First-principles data

Formula & Symmetry & Case & Functional & Remark & Result \\
\hline
InAuSe$_{2}$ & - & neutral Au vacancy defect (Vac$_\text{Au}$) in a sheet, 36-atom cell, chemical potentials of the pure elements & PET-OMat-S (machine-learned potential) & - & formation energy -0.7 eV \\
BiInNi$_{2}$ & Pmn2$_{1}$ & (100) slab, slab thickness = 4.1 Å & vdW-DF-cx & - & computed E$_{gap}$ 0.0 eV \\
AlZnIr$_{4}$B$_{4}$ & C2/m & (110) slab, slab thickness = 11.3 Å & DFT-PBE & doubtful: it includes the strain energy of another functional's geometry & surface energy 2.5 J/m2 \\
Ta3WMo2 & Amm2 & - & SevenNet-0 (machine-learned potential) & - & bulk modulus K 230 GPa \\
MnP-type NiSi & Pnma & (001) surface, 8.3 Å film & DFT-PBE & - & DOS near E$_{F}$ (about ±0.2 eV) 0.439 states/eV per atom \\
Cu$_{5}$Pd & C2/m & - & PET-MAD-S 1.6 (machine-learned potential) & - & ΔH$_{f}$ 0.0 eV atom⁻¹ \\
TaWSe$_{3}$Te & P3m1 & neutral Te vacancy defect (Vac$_\text{Te}$), 24-atom cell, chemical potentials of the pure elements & SevenNet-0 (machine-learned potential) & doubtful: it includes the strain energy of another functional's geometry & formation energy 1.0 eV \\
HfZr3O8 & Amm2 & Y substituting for Zr (site 2 of 2), 1 in 6 & rVV10 & - & total spin magnetic moment of the cell 0.958 Bohr magnetons; maximum site-projected spin moment 0.088 Bohr magnetons \\